Calculated properties

Crystal & Space group & Method & Reciprocal of the direction-averaged inverse hole effective mass [m₀] & Voigt–Reuss–Hill shear modulus [GPa] & Hill-averaged Young's modulus [GPa] & Elastic constant C11 [GPa] & Elastic constant C12 [GPa] \\
\hline
Ti2Ni2GeSi & R3m & DFT (PBEsol) & 1.028 & 96.01 & 241.5 & 299.1 & 103.2 \\